{"formula": "zinc(II) oxide (ZnO)", "sg": "P6₃mc, No. 186", "case": "wurtzite-type, compressed along [21̄1̄0] with transverse and shear stresses relaxed to zero", "xc": "r2SCAN", "remark": "past the first instability in r2SCAN", "interatomic distance of the most elongated Zn-O neighbor pair at 26% strain in compression [Å]": 1.959, "interatomic distance of the most elongated Zn-O neighbor pair at 28% strain in compression [Å]": 1.958, "interatomic distance of the most elongated Zn-O neighbor pair at 30% strain in compression [Å]": 1.962}